DFT results

* Ta4W [R-3m]: rev-vdW-DF2 D(E) averaged from about 0.2 eV below to about 0.2 eV above EF 1.089 states/eV per atom
* Mn2Ge [P63/mmc]: r2SCAN+rVV10 D(E) averaged from about 0.2 eV below to about 0.2 eV above EF 0.468 states/eV per atom, spin polarisation in the vicinity of the Fermi level -14.17 %, maximum site-projected spin moment 3.420 μB
* Sc2PSe [P4/mmm]: TM D(E) averaged from about 0.2 eV below to about 0.2 eV above EF 0.367 states/eV per atom, mean Fermi velocity ⟨vF⟩ 6.650 10⁵ m/s
* ordered Si0.5Ge0.25Sn0.25 [Pmm2]: rev-vdW-DF2 D(E) averaged from about 0.2 eV below to about 0.2 eV above EF 0.103 states/eV per atom
* TaNb3AsBi3 [Pmm2], -1.2% uniaxial strain along [010]: r2SCAN+SOC D(E) averaged from about 0.2 eV below to about 0.2 eV above EF 0.255 states/eV per atom
* Ti3Mo2Ni [P4/mmm], on the lattice of Ti3Mo2Al: HSE06 D(E) averaged from about 0.2 eV below to about 0.2 eV above EF 0.858 states/eV per atom
* CaTiB4 [P6/mmm]: PBEsol D(E) averaged from about 0.2 eV below to about 0.2 eV above EF 0.322 states/eV per atom, GH 177.0 GPa, aggregate Young's modulus Y (VRH) 400.2 GPa, C11 482.1 GPa, C12 52.42 GPa, C13 52.94 GPa
* Hf2InC [R3m]: PBEsol D(E) averaged from about 0.2 eV below to about 0.2 eV above EF 0.245 states/eV per atom, mean Fermi velocity ⟨vF⟩ 6.206 10⁵ m/s
* SrNiZn2 [R3m], on the lattice of SrNiCu2: LAK D(E) averaged from about 0.2 eV below to about 0.2 eV above EF 0.497 states/eV per atom, mean Fermi velocity ⟨vF⟩ 5.770 10⁵ m/s
* ScRu2P2 [I4/mmm]: r2SCAN-L D(E) averaged from about 0.2 eV below to about 0.2 eV above EF 0.403 states/eV per atom
* CaRh3InGe [P-6m2]: PBEsol D(E) averaged from about 0.2 eV below to about 0.2 eV above EF 0.579 states/eV per atom, GH 47.93 GPa, aggregate Young's modulus Y (VRH) 128.0 GPa, C11 156.0 GPa, C12 87.76 GPa, C13 121.3 GPa
* V3B4 [Immm], -1% uniaxial strain along [100]: PBEsol D(E) averaged from about 0.2 eV below to about 0.2 eV above EF 0.403 states/eV per atom, E_strained − E_unstrained 1.604 meV per atom, uniaxial stress (+ tensile, − compressive) -6.227 GPa
* AuMgCuZn [F-43m], on the lattice of AuAgCuZn: HSE06 D(E) averaged from about 0.2 eV below to about 0.2 eV above EF 0.224 states/eV per atom, mean Fermi velocity ⟨vF⟩ 14.71 10⁵ m/s
* Sc2GeTe [P63/mmc], +3.6% uniaxial strain along [11-20]: r2SCAN D(E) averaged from about 0.2 eV below to about 0.2 eV above EF 0.155 states/eV per atom, E_strained − E_unstrained 9.256 meV per atom, uniaxial stress (+ tensile, − compressive) 3.523 GPa
* LaPtSn [P-6m2], -1.2% biaxial strain in the (11-20) plane: HSE06 D(E) averaged from about 0.2 eV below to about 0.2 eV above EF 0.310 states/eV per atom, mean Fermi velocity ⟨vF⟩ 6.301 10⁵ m/s, E_strained − E_unstrained 1.617 meV per atom, direction-averaged in-plane stress σip (positive for tension) -0.938 GPa
* YCoAl5 [P4/mmm], on the lattice of ScCoAl5: r2SCAN D(E) averaged from about 0.2 eV below to about 0.2 eV above EF 0.246 states/eV per atom
* ordered Sn0.3Si0.7 [I-4m2], at 1.5 GPa: MS0 D(E) averaged from about 0.2 eV below to about 0.2 eV above EF 0.089 states/eV per atom
* Rh5Al3 [Cmmm]: HSE06 D(E) averaged from about 0.2 eV below to about 0.2 eV above EF 0.322 states/eV per atom, GH 104.9 GPa, aggregate Young's modulus Y (VRH) 272.6 GPa, Hill-averaged Poisson ratio 0.300, longitudinal sound speed in the polycrystalline material 6.298 km s⁻¹, shear sound speed (polycrystalline) 3.368 km s⁻¹
* L12 Pt3Al, +1.6% biaxial strain in the (110) plane, other dimensions held: r2SCAN D(E) averaged from about 0.2 eV below to about 0.2 eV above EF 0.682 states/eV per atom, mean Fermi velocity ⟨vF⟩ 3.934 10⁵ m/s, E_strained − E_unstrained 12.70 meV per atom, direction-averaged in-plane stress σip (positive for tension) 8.264 GPa
* 211 MAX phase Ti2AlC: r2SCAN+SOC D(E) averaged from about 0.2 eV below to about 0.2 eV above EF 0.323 states/eV per atom
* InGaTe2 [P4/mmm], at 1.5 GPa: HSE06 (remark: doubtful) D(E) averaged from about 0.2 eV below to about 0.2 eV above EF 0.372 states/eV per atom, mean Fermi velocity ⟨vF⟩ 8.379 10⁵ m/s
* YZr2Rh3 [P4/mmm]: HISS+SOC (remark: doubtful) D(E) averaged from about 0.2 eV below to about 0.2 eV above EF 0.495 states/eV per atom
* Sc4Co [I4/m]: MS0 D(E) averaged from about 0.2 eV below to about 0.2 eV above EF 1.098 states/eV per atom
* In3AlN3Sb [P3m1], on the lattice of In3AlN3As: LAK D(E) averaged from about 0.2 eV below to about 0.2 eV above EF 0.111 states/eV per atom
* Ta2Co [I4/mcm], -3% biaxial strain in the (001) plane, other dimensions held: LDA D(E) averaged from about 0.2 eV below to about 0.2 eV above EF 0.764 states/eV per atom
* Ba3Si5 [P-62m]: HSE06 D(E) averaged from about 0.2 eV below to about 0.2 eV above EF 0.292 states/eV per atom, GH 33.36 GPa, aggregate Young's modulus Y (VRH) 79.65 GPa, C11 93.76 GPa, C12 22.31 GPa, C13 20.54 GPa
* Al3B2As4Sb [R3m]: HSE06 D(E) averaged from about 0.2 eV below to about 0.2 eV above EF 0.030 states/eV per atom
* TaNi2Si2 [I4/mmm]: r2SCAN+rVV10 D(E) averaged from about 0.2 eV below to about 0.2 eV above EF 0.450 states/eV per atom
* In2NAs [P3m1], +1.5% biaxial strain in the (10-10) plane: HSE06 D(E) averaged from about 0.2 eV below to about 0.2 eV above EF 0.127 states/eV per atom
* Hf3Ti2In [Cmmm], at 1.5 GPa: r2SCAN+D3(BJ) D(E) averaged from about 0.2 eV below to about 0.2 eV above EF 1.102 states/eV per atom
* NbSi [Cmcm], on the lattice of ZrSi: r2SCAN D(E) averaged from about 0.2 eV below to about 0.2 eV above EF 0.596 states/eV per atom, mean Fermi velocity ⟨vF⟩ 4.810 10⁵ m/s
* Ga3AlAsSb3 [P3m1], -3% uniaxial strain along [11-20], other dimensions held: r2SCAN D(E) averaged from about 0.2 eV below to about 0.2 eV above EF 0.020 states/eV per atom, E_strained − E_unstrained 8.591 meV per atom, uniaxial stress (+ tensile, − compressive) -3.455 GPa